Simulation summary

Calculations on gaseous PH2(NiPr2) (name: (diisopropylamino)phosphine) with ωB97M-V//ωB97X-D3(BJ) yield a N 2p character of the orbital vacated on vertical ionization of 68 %, a C 2p character of the orbital vacated on vertical ionization of 15 %, a H 1s character of the orbital vacated on vertical ionization of 12 % and a root-mean-square (RMS) radius of the orbital from which the electron is removed in vertical ionization of 1.7 Å.
Calculations on gaseous Si(OMe)3(Me-amd) (name: (N,N'-dimethylacetamidinato)trimethoxysilane) with ωB97M-V//ωB97X-D3(BJ) yield a N 2p character of the orbital vacated on vertical ionization of 80 %, a H 1s character of the orbital vacated on vertical ionization of 10 %, a C 2p character of the orbital vacated on vertical ionization of 6 % and a root-mean-square (RMS) radius of the orbital from which the electron is removed in vertical ionization of 1.9 Å.